Compound & Case & Functional & Remark & Highest vibrational wavenumber in the harmonic approximation [cm⁻¹] \\
\hline
[MoO$_{2}$Cl(OH)(H$_{2}$O)$_{2}$] species in an aqueous medium & distorted octahedron, spin multiplicity 1 & B3LYP-D4/C-PCM with no outer waters & - & 3822 \\
aqueous [Ir(NH3)2(H2O)4]³⁺ & octahedral, singlet & B3LYP-D4/C-PCM with no outer waters & - & 3774 \\
aqueous species Co(NO$_{3}$)(H$_{2}$O)$_{5}$²⁺ & octahedral, singlet, ligand bound by 1 O; ligand, in any protonation state: nitrate & B3LYP-D4/C-PCM with no outer waters & - & 3754 \\
Au(C$_{2}$O$_{4}$)(H$_{2}$O)⁻ (aq) & linear, singlet, ligand bound by 1 carboxyl O; ligand, in any protonation state: oxalate & B3LYP-D4/C-PCM with no outer waters & - & 3778 \\
aqueous [As(C4H4O6)(OH)] & trigonal pyramidal, singlet, ligand bound by 1 alcohol O and 1 carboxyl O, protonated at alcohol O and carboxyl O; ligand, in any protonation state: L-tartrate & B3LYP-D4/C-PCM with no outer waters & - & 3782 \\
FeCl$_{3}$(H$_{2}$O)$_{2}$⁻ (aq) & trigonal bipyramidal, quintet & B3LYP-D4/C-PCM with no outer waters & - & 3815 \\
aqueous [MoF(OH)3(H2O)2] & distorted octahedral, triplet & B3LYP-D4/C-PCM with no outer waters & - & 3827 \\
[Fe(HCO$_{3}$)(OH)(H$_{2}$O)$_{4}$]⁺(aq) & octahedral, sextet, ligand bound by 1 O, protonated at O; ligand, in any protonation state: carbonate & B3LYP-D4/C-PCM with no outer waters & - & 3812 \\
C$_{4}$H$_{5}$O$_{4}$⁻(aq) & singlet, protonated at carboxyl O; ligand, in any protonation state: succinate & B3LYP-D4/C-PCM with no outer waters & - & 3696 \\
C$_{3}$H$_{5}$NO$_{2}$S²⁻(aq) & singlet; ligand, in any protonation state: L-cysteinate & B3LYP-D4/C-PCM with no outer waters & - & 3515 \\
[Sn(NH$_{2}$OH)(OH)$_{4}$(H$_{2}$O)] species in an aqueous medium & distorted octahedral, singlet, ligand bound by 1 amine N, protonated at O on N; ligand, in any protonation state: hydroxylamine & B3LYP-D4/C-PCM with no outer waters & - & 3809 \\
[NbO(C$_{2}$H$_{4}$NO$_{2}$)(OH)$_{2}$(H$_{2}$O)] species in an aqueous medium & distorted octahedral, singlet, ligand bound by 1 amine N and 1 carboxyl O; ligand, in any protonation state: glycinate & B3LYP-D4/C-PCM with no outer waters & - & 3834 \\
aqueous [Cu(C3H6NO2)(H2O)4]⁺ & octahedral, doublet, ligand bound by 1 amine N and 1 carboxyl O; ligand, in any protonation state: L-alaninate & B3LYP-D4/C-PCM with no outer waters & - & 3846 \\
aqueous-phase [Ru(C$_{2}$H$_{7}$NO)$_{2}$(H$_{2}$O)$_{2}$]3+ & octahedral, doublet, ligand bound by 2 alcohol OH and 2 amine N, protonated at coordinated alcohol O ×2; ligand, in any protonation state: ethanolamine & B3LYP-D4/C-PCM with no outer waters & - & 3789 \\
[Ga(C$_{2}$O$_{4}$)(OH)(H$_{2}$O)$_{3}$] species in an aqueous medium & octahedral, singlet, ligand bound by 2 carboxyl O; ligand, in any protonation state: oxalate & B3LYP-D4/C-PCM with no outer waters & - & 3818 \\
[Ni(C$_{10}$H$_{12}$N$_{2}$O$_{8}$)(H$_{2}$O)]²⁻ dissolved in water & octahedral, triplet, ligand bound by 2 amine N and 3 carboxyl O; ligand, in any protonation state: ethylenediaminetetraacetate & B3LYP-D4/C-PCM with no outer waters & a species may have a lower form & 3806 \\
aqueous [MoO(OH)3(H2O)] & distorted trigonal bipyramidal, doublet & B3LYP-D4/C-PCM with no outer waters & - & 3795 \\
[Ta(O$_{2}$)$_{2}$(OH)(H$_{2}$O)$_{3}$] species in an aqueous medium & distorted dodecahedral, singlet, ligand bound by 4 O; ligand, in any protonation state: peroxide & B3LYP-D4/C-PCM with no outer waters & - & 3822 \\
aqueous [Hg(OH)3]⁻ & T-shaped, singlet & B3LYP-D4/C-PCM with no outer waters & - & 3797 \\
[Cu(C$_{5}$HF$_{6}$O$_{2}$)(H$_{2}$O)$_{2}$] species in an aqueous medium & distorted tetrahedral, singlet, ligand bound by 2 carbonyl O; ligand, in any protonation state: hexafluoroacetylacetonate & B3LYP-D4/C-PCM with no outer waters & - & 3838 \\
[Zr(NO$_{3}$)(OH)$_{3}$(H$_{2}$O)$_{2}$] species in an aqueous medium & distorted octahedral, singlet, ligand bound by 1 O; ligand, in any protonation state: nitrate & B3LYP-D4/C-PCM with no outer waters & - & 3850 \\
aqueous [Co(C4H2O4)(H2O)5] & octahedral, quartet, ligand bound by 1 carboxyl O; ligand, in any protonation state: maleate & B3LYP-D4/C-PCM with no outer waters & - & 3827 \\
[RuF4(OH)(H2O)]²⁻ dissolved in water & octahedral, doublet & B3LYP-D4/C-PCM with no outer waters & - & 3793 \\
[LaF$_{5}$]²⁻ dissolved in water & five-coordinate TBP, S = 0 & B3LYP-D4/C-PCM with no outer waters & - & 362 \\
TeCl$_{5}$⁻ (aq) & distorted square pyramidal, S = 0 & B3LYP-D4/C-PCM with no outer waters & - & 324 \\
aqueous [CrF6]³⁻ & octahedral, quartet & B3LYP-D4/C-PCM with no outer waters & - & 470 \\
Te(C$_{6}$H$_{5}$O$_{7}$)(OH)$_{4}$⁻ (aq) & octahedral, singlet, ligand bound by 1 alcohol O and 1 carboxyl O, protonated at carboxyl O; ligand, in any protonation state: citrate & B3LYP-D4/C-PCM with no outer waters & - & 3719 \\
[Cu(NH$_{3}$)(OH)(H$_{2}$O)$_{3}$]⁺(aq) & square pyramidal, doublet & B3LYP-D4/C-PCM with no outer waters & - & 3840 \\
aqueous [Cu(C2H4NO2)(OH)]⁻ & linear, singlet, ligand bound by 1 amine N; ligand, in any protonation state: glycinate & B3LYP-D4/C-PCM with no outer waters & - & 3808 \\
[Ga(H$_{2}$PO$_{4}$)$_{2}$(H$_{2}$O)$_{4}$]⁺(aq) & octahedral, singlet, ligand bound by 2 phosphoryl O, protonated at phosphoryl O ×4; ligand, in any protonation state: phosphate & B3LYP-D4/C-PCM with no outer waters & - & 3790 \\
NbO(C$_{2}$H$_{4}$NO$_{2}$)(OH)$_{3}$⁻ (aq) & distorted octahedral, singlet, ligand bound by 1 amine N and 1 carboxyl O; ligand, in any protonation state: glycinate & B3LYP-D4/C-PCM with no outer waters & - & 3812 \\
[Sn(SO$_{4}$)(OH)$_{2}$(H$_{2}$O)$_{3}$] species in an aqueous medium & octahedral, singlet, ligand bound by 1 sulfuryl O; ligand, in any protonation state: sulfate & B3LYP-D4/C-PCM with no outer waters & - & 3778 \\